Simulation summary

At the PBE level, the Si_Ga defect in zinc-blende GaN (substituted fraction x = 1/16) shows a substitutional energy of -0.1 eV.